Simulation summary

Crystal & Symmetry & Case & Functional & Average isomer shift relative to Ir metal [mm/s] \\
\hline
ZrTiIr2 & Cmcm & recoil-free γ-ray resonance absorption by iridium-193 & DFT (r2SCAN) & 1.52 \\